Relaxed structures from a DFT study of (benzene)(1,3-cyclohexadiene)ruthenium adsorbed on α-cristobalite SiO2(101) with 2.4 OSiMe3 and 2.4 OH per nm²

They can include metastable forms and reference structures, such as a clean host or a free molecule. Learned potentials proposed many of the starting structures, and made any amorphous part.

A slab (C24H62O64RuSi36), relaxed in r2SCAN+rVV10 with the first 40 atoms held:
187
Lattice="12.8567 0 0 -2.0524 12.6918 0 0 0 33" pbc="T T F"
H 7.08 2.814 5
H 3.353 5.987 5
H -0.375 9.16 5
H 8.755 12.333 5
H 1.73 0.184 5.474
H 10.859 3.357 5.474
H 7.132 6.53 5.474
H 3.405 9.703 5.474
O 5.86 1.102 6.332
O 2.133 4.275 6.332
O 11.262 7.448 6.332
O 7.535 10.621 6.332
Si 6.589 2.542 6.355
Si 2.862 5.715 6.355
Si -0.866 8.888 6.355
Si 8.264 12.061 6.355
Si 2.254 0.294 6.843
O 9.267 0.518 6.773
Si 11.383 3.467 6.843
O 5.539 3.691 6.773
Si 7.656 6.64 6.843
O 1.812 6.864 6.773
Si 3.929 9.813 6.843
O 10.941 10.037 6.773
O 0 2.816 6.898
O 9.129 5.989 6.898
O 5.402 9.162 6.898
O 1.675 12.335 6.898
Si 5.232 0.017 7.345
O 2.383 1.84 7.29
Si 1.505 3.19 7.345
O 11.512 5.013 7.29
Si 10.634 6.363 7.345
O 7.785 8.186 7.29
Si 6.907 9.536 7.345
O 4.058 11.358 7.29
O 7.806 2.577 7.414
O 4.078 5.75 7.414
O 0.351 8.923 7.414
O 9.48 12.096 7.414
Si 9.105 1.724 7.832
Si 5.377 4.893 7.844
Si 1.648 8.067 7.842
O 10.411 2.672 7.865
O 6.681 5.846 7.865
O 2.957 9.014 7.865
Si 10.778 11.234 7.856
O -0.774 12.189 7.865
O 5.274 0.634 8.837
O 1.533 3.8 8.848
O 10.684 7.004 8.829
O 6.908 10.152 8.848
O 8.891 1.123 9.307
O 5.187 4.291 9.328
O 1.43 7.481 9.327
O 10.588 10.636 9.345
O 9.672 5.034 10.194
O 2.169 11.363 10.223
Si 4.867 0.151 10.322
O 0.554 1.851 10.297
Si 10.291 6.525 10.319
O 5.91 8.195 10.266
Si 6.525 9.688 10.35
Si 1.169 3.343 10.356
O 11.133 0.589 10.62
O 3.649 6.927 10.643
Si 9.629 1.149 10.737
O 7.413 3.783 10.692
Si 5.891 4.303 10.781
Si 2.148 7.502 10.772
O -0.09 10.09 10.758
Si -1.605 10.646 10.824
O 3.749 1.144 10.932
O 9.172 7.51 10.94
O 0.063 4.331 11
O 5.424 10.667 11.025
Si 8.909 4.059 11.239
O 6.159 0.206 11.282
Si 12.583 0.867 11.284
O 9.696 2.651 11.341
O 2.48 3.407 11.295
O 11.586 6.564 11.276
Si 5.113 7.202 11.268
O 7.826 9.738 11.295
Si 1.407 10.399 11.287
O 5.908 5.802 11.401
O 2.212 9 11.388
O -1.547 12.152 11.419
O 8.781 0.195 11.709
O 5.066 3.311 11.743
Si 3.685 2.477 11.846
O 1.318 6.551 11.767
O 10.383 9.703 11.805
Si -0.047 5.693 11.872
Si 9.025 8.827 11.877
Si 5.353 12.054 11.866
O 8.946 4.694 12.73
O 12.473 1.48 12.783
O 5.04 7.814 12.769
O 1.435 11.059 12.77
H 12.103 2.362 12.887
H 8.47 5.516 12.882
H 4.647 8.686 12.879
H 1.07 11.944 12.876
O 3.436 2.027 13.37
O -0.28 5.331 13.418
O 8.702 8.357 13.372
O 5.173 11.793 13.443
H 8.016 2.211 13.509
H -0.06 8.391 13.583
H 3.383 5.146 13.702
H 11.075 8.083 13.825
H 6.308 1.956 13.872
H 10.108 0.235 14.086
H 4.965 4.49 14.138
H 6.709 6.095 14.142
H 6.328 9.89 14.244
C 7.32 1.846 14.267
C -0.801 8.009 14.293
H 0.824 3.463 14.516
C 3.93 4.595 14.472
Si 7.714 0.078 14.716
Si 3.229 2.896 14.784
Si -0.354 6.279 14.795
Si 7.968 8.103 14.838
H 8.202 5.592 14.972
C 7.403 6.333 14.953
H 2.041 6.866 15.025
C 7.504 12.63 14.98
H 1.047 1.82 15.109
H 7.421 2.509 15.131
C 6.481 9.199 15.072
C 1.415 2.845 15.194
H 5.575 8.598 15.173
H -0.787 8.681 15.154
H 7.823 11.624 15.254
H 3.936 5.207 15.375
H 10.298 5.342 15.41
H 2.025 10.976 15.429
H -0.073 12.341 15.352
C 1.296 6.365 15.647
H 9.857 0.613 15.788
H 5.241 2.029 15.949
H 1.683 5.391 15.934
C 11.274 5.414 15.891
H 6.838 6.219 15.883
H 6.596 9.792 15.981
C 0.009 11.505 16.037
H 11.621 4.395 16.084
H 9.557 9.536 16.056
C 1.194 10.734 16.079
H 3.657 12.391 16.13
C 4.172 2.079 16.152
H 1.23 3.182 16.217
H 10.064 7.855 16.179
C 9.196 8.511 16.172
C 4.727 12.204 16.219
H 3.805 1.071 16.359
H 4.863 11.135 16.393
H 1.17 6.959 16.555
H 11.15 5.911 16.856
C -1.085 11.169 16.872
H 10.871 11.771 16.854
C 1.307 9.681 17.011
H 7.131 0.042 17.109
H 4.038 2.662 17.069
H 8.708 8.438 17.149
H 2.244 9.146 17.101
C 0.203 9.315 17.839
C -0.989 10.065 17.759
Ru 0.694 11.439 18.179
H 4.914 0.592 18.365
H 11.04 9.836 18.418
H 0.292 8.502 18.547
H 2.546 1.547 18.659
C 4.176 0.108 18.993
C 2.864 0.638 19.156
H 3.233 11.001 19.34
C 2.315 11.522 19.607
H 0.935 0.058 19.893
C -0.063 12.482 19.908
C 1.824 11.27 21.018
H 1.828 10.195 21.21
C 0.413 11.844 21.198
H -0.288 11.057 21.485
H 2.522 11.713 21.74
H 0.391 12.584 22.009

A slab (C24H62O64RuSi36), relaxed in r2SCAN+rVV10 with the first 40 atoms held:
187
Lattice="12.8567 0 0 -2.0524 12.6918 0 0 0 33" pbc="T T F"
H 7.08 2.814 5
H 3.353 5.987 5
H -0.375 9.16 5
H 8.755 12.333 5
H 1.73 0.184 5.474
H 10.859 3.357 5.474
H 7.132 6.53 5.474
H 3.405 9.703 5.474
O 5.86 1.102 6.332
O 2.133 4.275 6.332
O 11.262 7.448 6.332
O 7.535 10.621 6.332
Si 6.589 2.542 6.355
Si 2.862 5.715 6.355
Si -0.866 8.888 6.355
Si 8.264 12.061 6.355
Si 2.254 0.294 6.843
O 9.267 0.518 6.773
Si 11.383 3.467 6.843
O 5.539 3.691 6.773
Si 7.656 6.64 6.843
O 1.812 6.864 6.773
Si 3.929 9.813 6.843
O 10.941 10.037 6.773
O 0 2.816 6.898
O 9.129 5.989 6.898
O 5.402 9.162 6.898
O 1.675 12.335 6.898
Si 5.232 0.017 7.345
O 2.383 1.84 7.29
Si 1.505 3.19 7.345
O 11.512 5.013 7.29
Si 10.634 6.363 7.345
O 7.785 8.186 7.29
Si 6.907 9.536 7.345
O 4.058 11.358 7.29
O 7.806 2.577 7.414
O 4.078 5.75 7.414
O 0.351 8.923 7.414
O 9.48 12.096 7.414
Si 9.105 1.723 7.834
Si 5.377 4.893 7.843
Si 1.648 8.068 7.841
O 10.411 2.672 7.865
O 6.682 5.846 7.865
O 2.957 9.015 7.865
Si 10.778 11.234 7.855
O -0.774 12.189 7.865
O 5.277 0.632 8.838
O 10.679 7.005 8.827
O 6.914 10.15 8.849
O 1.528 3.795 8.853
O 8.893 1.121 9.309
O 5.182 4.292 9.326
O 1.434 7.483 9.327
O 10.587 10.637 9.344
O 9.676 5.032 10.203
O 2.172 11.356 10.218
Si 4.868 0.145 10.321
O 0.545 1.85 10.303
Si 10.291 6.525 10.317
O 5.925 8.187 10.27
Si 6.533 9.683 10.349
Si 1.166 3.34 10.363
O 11.128 0.584 10.635
O 3.657 6.935 10.642
Si 9.623 1.146 10.744
O 7.412 3.78 10.677
O -0.089 10.089 10.75
Si 5.89 4.298 10.778
Si 2.155 7.503 10.771
Si -1.603 10.646 10.821
O 3.747 1.136 10.929
O 9.172 7.509 10.937
O 0.064 4.326 11.021
O 5.425 10.66 11.014
Si 8.903 4.055 11.24
O 6.156 0.196 11.288
Si 12.581 0.864 11.292
O 9.688 2.648 11.348
O 2.479 3.394 11.303
O 11.595 6.572 11.26
Si 5.121 7.199 11.271
O 7.83 9.739 11.3
Si 1.407 10.399 11.284
O 5.907 5.794 11.403
O 2.209 8.999 11.394
O -1.545 12.151 11.419
O 8.773 0.192 11.714
O 5.068 3.302 11.737
Si 3.689 2.466 11.847
O 1.328 6.544 11.76
O 10.388 9.701 11.801
Si -0.046 5.701 11.872
Si 9.031 8.825 11.876
Si 5.351 12.04 11.866
O 8.919 4.684 12.734
O 12.48 1.471 12.793
O 5.048 7.807 12.773
O 1.427 11.066 12.764
H 12.11 2.352 12.904
H 8.47 5.522 12.879
H 4.671 8.686 12.886
H 1.056 11.949 12.862
O 3.458 2.011 13.372
O -0.296 5.385 13.426
O 8.718 8.348 13.369
O 5.171 11.755 13.438
H 7.931 2.183 13.537
H -0.017 8.483 13.465
H 3.718 5.096 13.765
H 11.145 8.16 13.835
H 6.231 1.881 13.9
H 10.074 0.21 14.114
C -0.7 8.111 14.234
C 7.246 1.796 14.295
H 5.198 4.287 14.287
H 6.835 6.053 14.338
H 6.359 9.872 14.313
H 0.934 3.587 14.437
C 4.159 4.489 14.56
H 2.224 6.869 14.621
Si 7.677 0.034 14.728
Si 3.287 2.859 14.802
Si -0.202 6.4 14.756
Si 8.056 8.128 14.873
H 8.42 5.633 15.024
C 7.466 12.615 15.009
H 1.033 1.955 15.091
C 7.59 6.338 15.077
H -0.636 8.803 15.077
C 6.514 9.146 15.111
H 7.33 2.455 15.164
C 1.464 2.957 15.153
H 5.633 8.505 15.152
H 7.792 11.616 15.304
C 1.543 6.491 15.387
H 1.734 11.303 15.411
H 4.165 5.092 15.469
H 1.918 5.532 15.736
H 10.515 5.574 15.696
H 9.806 0.614 15.807
H -0.544 12.289 15.77
H 9.651 9.682 15.919
H 5.17 1.809 16.031
C 11.548 5.636 16.041
H 7.121 6.215 16.059
C 9.313 8.665 16.131
H 6.58 9.695 16.052
C 1.065 10.88 16.15
H 3.617 12.252 16.119
C 4.101 1.944 16.192
H 1.272 3.343 16.157
H 1.569 7.189 16.226
H 10.196 8.029 16.16
C 4.693 12.112 16.216
H 11.884 4.62 16.264
C -0.223 11.428 16.346
H 3.651 0.968 16.388
H 4.876 11.05 16.381
H 2.5 9.412 16.835
C 1.489 9.787 16.939
H 11.563 6.207 16.973
H 3.982 2.536 17.105
H 8.864 8.664 17.128
H 5.012 12.649 17.114
C -1.089 10.862 17.312
H 10.8 11.309 17.499
C 0.596 9.174 17.869
C -0.692 9.709 18.048
Ru 0.798 11.328 18.348
H 4.964 0.537 18.445
H 0.927 8.337 18.471
H -1.357 9.287 18.79
H 2.587 1.421 18.855
C 4.273 0.03 19.109
C 2.955 0.52 19.335
H 3.396 10.954 19.395
C 2.478 11.448 19.707
C 0.088 12.337 20.123
H -0.973 12.575 20.16
C 2.057 11.172 21.136
H 2.094 10.094 21.314
C 0.644 11.711 21.387
H -0.024 10.908 21.708
H 2.778 11.622 21.832
H 0.645 12.451 22.198
